DFT results

PBEsol on HSE06 geometries predicts that a substitutional manganese impurity at the gallium site paired with the fluorine interstitial in GaN (charge 0, spin 3/2, about Cs symmetry, nucleus: Ga with 4 N at 1.94 to 1.98 Å, 3.22 Å from the atom with the most spin) has a quadrupole coupling eQVzz/h of ⁶⁹Ga of 8.79 MHz and a net spin on the atom (in its Voronoi cell) of 0.013 electrons.